Computed values

compound; symmetry; case; functional; remark; result
YRu2Ga2C; P4/mmm, No. 123; -; DFT (LDA); doubtful: it includes the strain energy of another functional's geometry; formation energy -0.44 eV per atom
ordered TiPdGe0.5Si0.5; R3m, No. 160; -; DFT-r2SCAN; -; mean atomic volume 16.9 Å³ per atom
Mg6SeTe5; R3, No. 146; +3% biaxial strain in the (10-10) plane; DFT-HSE06; -; "computed direct band gap 2.788 eV; strain energy Es 11.02 meV atom⁻¹; average of the two in-plane principal stresses (tension taken as positive) 1.837 GPa"
In3Al2SbSe6; C2/m, No. 12; -; DFT-r2SCAN; -; mean Se-site bond distance (CN = 6) 2.979 Å
Sc3RuPt2; C2/m, No. 12; -; r2SCAN+SOC; doubtful: the cells may differ in a second way, such as a distortion that only some of them made, so their differences needn't come from the stated change; density of electronic states g(E) within roughly 0.4 eV on either side of the Fermi level 0.481 states/eV per atom
pyrite-type SiN2; -; +2% uniaxial strain along [111]; WC; -; computed E_gap 4.76 eV
TiSn2Se6; C2/m; on the lattice of HfSn2Se6; r2SCAN+D3(BJ); doubtful: the gap is so narrow that the bands may be crossed or inverted; computed E_gap 0.05 eV
SrCaAg3In; Cm, No. 8; -; DFT (LDA); -; density of electronic states g(E) within roughly 0.4 eV on either side of the Fermi level 0.545 states/eV per atom
CaPb2Cl6; C2/m, No. 12; -; rVV10; -; formation energy -1.78 eV per atom
ordered Ta0.5Nb2.5Fe; I4/mmm, No. 139; -; PET-OMat-S (machine-learned potential); -; lowest ω_opt(Γ) (< 0 if imaginary) 116.4 cm^-1
Ba2BiNbO6; C2/m, No. 12; -; DFT-HSE06; -; formation energy -2.56 eV per atom
La2Pd2PBiO2; P4mm, No. 99; at 5 GPa; OFR2; -; density of electronic states g(E) within roughly 0.2 eV on either side of the Fermi level 0.452 states/eV per atom